{"compound": "WCl5 adsorbed on hydroxylated α-Al2O3(0001), with 15.3 bridging OH per nm²", "system": "coverage 0.73 per nm², intact", "method": "r²SCAN+rVV10", "remark": "not checked against measurements; at best metastable, as a reacted form is lower in r2SCAN+rVV10; a bond of the surface opens", "adsorption energy, negative when adsorption is favourable [eV]": -1.29}
{"compound": "bare Si(111), with adatoms and rest atoms (2×2)", "system": "surface Si atom (bonded to 4 Si; 1.8 Å below the surface's top heavy atom; one of 9 alike)", "method": "r²SCAN ΔSCF on r²SCAN+rVV10 geometries", "remark": "the real surface's full reconstruction is left out", "Si 2p3/2 binding energy (referenced to the vacuum level, calibrated to one measured line) [eV]": 104.14, "Si 2p3/2 relative binding energy (substrate line set to zero) [eV]": 0.06, "Si 2p3/2 BE shift from the substrate line (initial-state part only) [eV]": 0.07, "Si 2p3/2 XPS shift due to final-state effects, measured from the substrate's own peak [eV]": -0.01}
{"compound": "a-In-Ga-O (cation ratio In:Ga = 1:2)", "system": "Ga atom (bonded to 4 O; 3.00 Å from the defect) at interstitial H (charge -1; as a hydroxyl; nearest metals In at 2.6 Å, In at 2.8 Å, Ga at 2.9 Å, Ga at 3.0 Å and Ga at 3.4 Å)", "method": "HSE06 on r²SCAN geometries", "remark": "such values missed their lab check; a learned potential made the glass; metals trap two of the electrons, and in HSE06 such forms are almost never as stable as charge +1", "⁷¹Ga C_Q [MHz]": 21.5}
{"compound": "ZnSe (zinc selenide)", "system": "Fe replacing Zn", "method": "DD-RSH-CAM", "nearest-neighbour distance d_NN of Fe (neighbour: Se), charge 0 [angstrom]": 2.50, "displacement of Fe from the lattice site in charge state 0 [angstrom]": 0.02}
{"compound": "a-InGaZnO4 cooled at a rate of 270 × 10¹² K/s", "system": "O atom (bonded to 3 In and 1 Ga; 3.40 Å from the defect) at an O vacancy holding one H (charge +1; as H on metal; the missing O was bonded to 1 In, 1 Ga and 2 Zn; nearest metals Zn at 1.6 Å, In at 2.2 Å, Zn at 2.6 Å, Ga at 3.1 Å and In at 3.4 Å)", "method": "DFT (r2SCAN)", "remark": "such values missed their lab check; a learned potential made the glass; includes a lasting rearrangement of the glass", "¹⁷O quadrupolar coupling constant C_Q [MHz]": 2.63, "asymmetry η_Q of the quadrupole coupling tensor": 0.79}
{"compound": "HfO2", "space_group": "Pca21", "system": "N on O's site next to a vacancy of O, in the lowest form on its migration path", "method": "hybrid DFT (HSE06)", "remark": "a rival form or path lies close; not checked against measurements", "minimum eigenvalue of the elastic dipole tensor P(q = -1), electron chemical potential at the VBM (positive for a defect that expands the host) [eV]": -1.2, "intermediate principal double-force moment of the defect (elastic dipole, positive = expansive), charge -1, Fermi level at the top of the valence band [eV]": -0.3, "largest elastic dipole eigenvalue at charge -1, Fermi energy at the valence-band maximum (positive if the lattice expands) [eV]": 4.1}
{"compound": "the reaction RuO3(OH)* → RuO4* + H* on Ru/Si-terminated CsCl-type RuSi(110)", "method": "rev-vdW-DF2", "remark": "this method puts whole depositions too far uphill", "ΔE_r (each adsorbed species calculated separately) [eV]": 0.45}
{"compound": "gaseous RuOCl3", "system": "name: trichlorooxoruthenium", "method": "binary-encounter-Bethe (BEB) theory on Hartree-Fock orbitals with an ωB97M-V threshold", "remark": "not checked against measurements; Hartree-Fock's electronic state may differ from DFT's", "ionization rate constant K_iz for Maxwellian electrons at T_e = 2 eV [m³/s]": 1.7e-16, "ionization rate constant K_iz for Maxwellian electrons at T_e = 3 eV [m³/s]": 1.8e-15, "ionization rate constant K_iz for Maxwellian electrons at T_e = 5 eV [m³/s]": 1.4e-14, "ionization rate constant K_iz for Maxwellian electrons at T_e = 10 eV [m³/s]": 8.4e-14}